Calculated properties

In-Ga-Zn oxide (amorphous, 1:4:1 metal atomic ratio), Ga atom (neighbours O at 1.82, 1.87 and 1.89 Å; nearest metal Ga at 2.97 Å; 1.66 Å from the defect) with the most spin in its sphere at an O vacancy (charge +1; the missing O was bonded to 3 Ga and 1 Zn; nearest metals Ga at 1.7 Å, Ga at 2.0 Å, Ga at 2.4 Å, Zn at 2.6 Å and Ga at 3.6 Å)
functional: DFT (r2SCAN)
remark: a learned potential made the glass; this form is never the stable one in HSE06
integrated s spin density within the atom's PAW sphere: 0.092 electrons
p-electron spin moment of the atom within its PAW sphere: 0.101 electrons
on-site d spin population (PAW sphere): 0.011 electrons

non-crystalline Ga-Zn oxide of metal composition Ga:Zn = 5:1, O atom (neighbours Ga at 1.90 Å (which has 4 O), Ga at 1.90 Å (3 O), Ga at 2.01 Å (5 O); 2.61 Å from the defect) at an O vacancy (charge +1; the missing O was bonded to 1 Ga and 2 Zn; nearest metals Ga at 1.9 Å, Zn at 2.3 Å, Zn at 2.5 Å, Ga at 3.3 Å and Ga at 3.5 Å)
functional: DFT (r2SCAN)
remark: a learned potential made the glass; this form is never the stable one in HSE06
integrated s spin density within the atom's PAW sphere: 0.008 electrons
p-electron spin moment of the atom within its PAW sphere: 0.059 electrons

amorphous InGaZnO4 quenched at 3 K/ps, H atom (neighbours Zn at 1.74 Å (which has 4 O), In at 2.45 Å (5 O); nearest O at 2.28 and 2.50 Å) with the most spin in its sphere at interstitial H (charge 0; as H on metal; nearest metals Zn at 1.7 Å, In at 2.4 Å, Ga at 2.5 Å, Ga at 2.6 Å and In at 3.0 Å)
functional: HSE06 on r2SCAN geometries
remark: a learned potential made the glass; this form is never the stable one in HSE06
integrated s spin density within the atom's PAW sphere: 0.269 electrons

In-Ga-Zn oxide (amorphous, 10:1:1 metal atomic ratio), H atom (neighbours In at 1.87 Å (which has 5 O), In at 2.14 Å (4 O); nearest O at 2.56 and 2.77 Å) at an O vacancy holding one H (charge 0; as H on metal; the missing O was bonded to 3 In; nearest metals In at 2.1 Å, In at 2.1 Å, In at 3.1 Å, In at 3.7 Å and Ga at 3.7 Å)
functional: DFT (r2SCAN)
remark: a learned potential made the glass; it may ionize in a larger cell; this form is never the stable one in HSE06
integrated s spin density within the atom's PAW sphere: 0.004 electrons

In-Ga-Zn oxide (amorphous, 1:3:2 metal atomic ratio), In atom (neighbours O at 2.02, 2.05, 2.07 and 2.08 Å; H at 2.25 Å; nearest metal Zn at 2.88 Å; 2.25 Å from the defect) at interstitial H (charge 0; as H on metal; nearest metals In at 2.2 Å, Ga at 2.7 Å, Ga at 2.9 Å, Zn at 3.0 Å and Zn at 3.0 Å)
functional: DFT (r2SCAN)
remark: a learned potential made the glass; this form is never the stable one in HSE06
integrated s spin density within the atom's PAW sphere: -0.013 electrons
p-electron spin moment of the atom within its PAW sphere: -0.007 electrons
on-site d spin population (PAW sphere): 0.015 electrons

In-Ga-Zn oxide (amorphous, 3:1:1 metal atomic ratio), In atom (neighbours O at 2.11, 2.16, 2.25, 2.26, 2.35 and 2.36 Å; nearest metal In at 3.04 Å; 4.06 Å from the defect) at an O vacancy (charge +1; the missing O was bonded to 3 In; nearest metals In at 2.1 Å, In at 2.1 Å, In at 2.1 Å, Ga at 3.5 Å and In at 3.8 Å)
functional: DFT (r2SCAN)
remark: a learned potential made the glass; this form is never the stable one in HSE06
integrated s spin density within the atom's PAW sphere: 0.002 electrons
p-electron spin moment of the atom within its PAW sphere: 0.001 electrons
on-site d spin population (PAW sphere): 0.000 electrons

amorphous Ga-Zn oxide (Ga:Zn = 1:2), Zn atom (neighbours O at 1.97, 2.00, 2.01 and 2.05 Å; H at 1.78 Å; nearest metal Zn at 2.62 Å; 1.78 Å from the defect) at interstitial H (charge 0; as H on metal; nearest metals Zn at 1.8 Å, Zn at 1.8 Å, Zn at 2.0 Å, Zn at 2.6 Å and Ga at 2.8 Å)
functional: LAK on r2SCAN geometries
remark: a learned potential made the glass; the structure isn't a minimum in HSE06; this form is never the stable one in HSE06
integrated s spin density within the atom's PAW sphere: -0.010 electrons
p-electron spin moment of the atom within its PAW sphere: -0.002 electrons
on-site d spin population (PAW sphere): 0.074 electrons

amorphous Ga2O3, Ga atom (neighbours O at 1.87, 1.88, 1.89 and 2.28 Å; H at 1.69 Å; nearest metal Ga at 2.83 Å; 1.69 Å from the defect) at an O vacancy holding one H (charge 0; as H on metal; the missing O was bonded to 3 Ga; nearest metals Ga at 1.7 Å, Ga at 2.0 Å, Ga at 2.2 Å, Ga at 3.0 Å and Ga at 3.4 Å)
functional: HSE06 on r2SCAN geometries
remark: a learned potential made the glass; this form is never the stable one in HSE06
integrated s spin density within the atom's PAW sphere: 0.038 electrons
p-electron spin moment of the atom within its PAW sphere: 0.039 electrons
on-site d spin population (PAW sphere): 0.009 electrons

non-crystalline Ga-Zn oxide of metal composition Ga:Zn = 1:5, Zn atom (neighbours O at 1.95, 1.95 and 1.98 Å; nearest metal Zn at 2.65 Å; 1.37 Å from the defect) with the most spin in its sphere at an O vacancy (charge +1; the missing O was bonded to 1 Ga and 3 Zn; nearest metals Zn at 1.4 Å, Zn at 2.1 Å, Zn at 2.2 Å, Ga at 2.3 Å and Zn at 3.4 Å)
functional: DFT (r2SCAN)
remark: a learned potential made the glass; this form is never the stable one in HSE06
integrated s spin density within the atom's PAW sphere: 0.067 electrons
p-electron spin moment of the atom within its PAW sphere: 0.068 electrons
on-site d spin population (PAW sphere): 0.004 electrons

In-Ga-Zn oxide (amorphous, 4:1:1 metal atomic ratio), H atom (neighbours Zn at 1.75 Å (which has 4 O), Ga at 1.80 Å (4 O), In at 2.40 Å (4 O); nearest O at 2.52 and 2.55 Å) at an O vacancy holding one H (charge 0; as H on metal; the missing O was bonded to 2 In, 1 Ga and 1 Zn; nearest metals Zn at 1.9 Å, In at 1.9 Å, Zn at 2.7 Å, In at 2.7 Å and In at 3.5 Å)
functional: DFT (r2SCAN)
remark: a learned potential made the glass; it may ionize in a larger cell; this form is never the stable one in HSE06
integrated s spin density within the atom's PAW sphere: 0.010 electrons

In-Ga-Zn oxide (amorphous, 5:1:6 metal atomic ratio), In atom (neighbours O at 2.09, 2.09, 2.10, 2.14 and 2.34 Å; nearest metal Zn at 2.90 Å; 2.5 Å from the defect) at an O vacancy (charge +1; the missing O was bonded to 2 In and 2 Zn; nearest metals In at 2.0 Å, Zn at 2.0 Å, In at 2.5 Å, Zn at 2.7 Å and Zn at 3.1 Å)
functional: HSE06 on r2SCAN geometries
remark: a learned potential made the glass; it may ionize in a larger cell; this form is never the stable one in HSE06
integrated s spin density within the atom's PAW sphere: 0.018 electrons
p-electron spin moment of the atom within its PAW sphere: 0.008 electrons
on-site d spin population (PAW sphere): 0.005 electrons

In-Ga-Zn oxide (amorphous, 2:1:3 metal atomic ratio), In atom (neighbours O at 2.11, 2.12, 2.15, 2.21, 2.25 and 2.39 Å; nearest metal Zn at 2.93 Å; 5.15 Å from the defect) at an O vacancy (charge +1; the missing O was bonded to 1 In, 1 Ga and 2 Zn; nearest metals Ga at 1.8 Å, Zn at 2.2 Å, Zn at 2.3 Å, In at 2.5 Å and Zn at 3.5 Å)
functional: DFT (r2SCAN)
remark: a learned potential made the glass; this form is never the stable one in HSE06
integrated s spin density within the atom's PAW sphere: 0.002 electrons
p-electron spin moment of the atom within its PAW sphere: 0.001 electrons
on-site d spin population (PAW sphere): 0.001 electrons